First-principles data

compound	method	spacing [Å]
Ru(0001) on Y2Si2O7(111) (thortveitite structure)	r2SCAN+rVV10	1.82
Mo(110)–rhombohedral perovskite-type LaAlO3(10−10) interface	r2SCAN+rVV10	1.51
CoAl(110) on Al2O3(100) (β-gallia structure)	r2SCAN+rVV10	2.40
CoAl(110)–rock salt-type NaF(001) interface	r2SCAN+rVV10	2.27
Al(001)–SiC(10−10) (4H type) interface	r2SCAN+rVV10	1.72
Pd(001)–FeB-type TiSi(001) interface	r2SCAN+rVV10	1.44
Ru(0001)–MnP-type NiSi(111) interface	r2SCAN+rVV10	1.60
Bi(0001)–olivine-type Mg2SiO4(100) interface	r2SCAN+rVV10	2.55
RuAl(110) on LiYF4(101) (scheelite structure)	r2SCAN+rVV10	1.91
Bi(0001) on WO3(001) (monoclinic tungsten trioxide structure)	r2SCAN+rVV10	1.78
Cu(001) on SrF2(111) (fluorite structure)	r2SCAN+rVV10	2.30
Cu(111) on TaN(110) (rock salt structure)	r2SCAN+rVV10	2.20
Al3Sc(111)–fluorite-type ThO2(111) interface	r2SCAN+rVV10	2.11
Zn(0001)–trigonal boria-type B2O3(01−11) interface	r2SCAN+rVV10	2.84
In(101) on O-ended PtCoO2(0001) (delafossite structure)	r2SCAN+rVV10	2.11
NiAl(110)–orthorhombic perovskite-type CaZrO3(001) interface	r2SCAN+rVV10	2.15
Re(0001) on YTaO4(−111) (M′-fergusonite structure)	r2SCAN+rVV10	1.69
Pb(111)–Al2O3(0001) (corundum type) interface	r2SCAN+rVV10	2.53
Ir(001)–antifluorite-type Na2O(110) interface	r2SCAN+rVV10	2.29
Ta(110)–fluorite-type CaF2(111) interface	r2SCAN+rVV10	2.31
Tl(0001)–Ti-terminated tetragonal perovskite-type PbTiO3(100) interface	r2SCAN+rVV10	2.71
Ni(111) on AlF3(01−12) (rhombohedral trifluoride structure)	r2SCAN+rVV10	2.06
Nb(110)–rhombohedral perovskite-type LaAlO3(10−10) interface	r2SCAN+rVV10	1.46
Ag(111)–HfO2(001) (baddeleyite type) interface	r2SCAN+rVV10	2.07
Pd(111) on Ta2O5(111) (B-type pentoxide structure)	r2SCAN+rVV10	1.87
Pd(001)–fluorite-type SrF2(111) interface	r2SCAN+rVV10	2.33
Zr(0001)–B-terminated CuAl2-type Mo2B(001) interface	r2SCAN+rVV10	1.57
Nb(110)–ZrO2-terminated cubic perovskite-type BaZrO3(001) interface	r2SCAN+rVV10	2.15
CoAl(110)–ZrO2-terminated cubic perovskite-type BaZrO3(001) interface	r2SCAN+rVV10	2.14
In(101) on LiNbO3(11−20) (lithium niobate structure)	r2SCAN+rVV10	2.37
Cr(110)–scheelite-type CaMoO4(112) interface	r2SCAN+rVV10	1.12
Re(0001)–zircon-type HfSiO4(101) interface	r2SCAN+rVV10	2.35